formula; space group; method; remark; dω_max/dP [cm-1/GPa]; Gruneisen parameter of the highest phonon mode; minimum of −∂ln ω_i/∂ln V over modes with ω_i ≥ 50 cm-1; volumetric elastic modulus [GPa]
B2 Co1 Nb1; No. 62; r2SCAN meta-GGA; -; 4.0; 1.47; 1.22; 275
C4H4CoN2O6V2; No. 15; r2SCAN+rVV10; -; 8.6; 0.14; -0.3; 50
Ru2Si3; Pbcn; r2SCAN meta-GGA; -; 3.6; 1.52; -2.6; 216
Rb2CoF6; Fm-3m; r2SCAN+U; In frozen waves, with the same functional and other k-points, the mode nearest to the one at 247 cm⁻¹ lies at 233, so that frequency is doubtful; 3.6; 0.12; 0.12; 22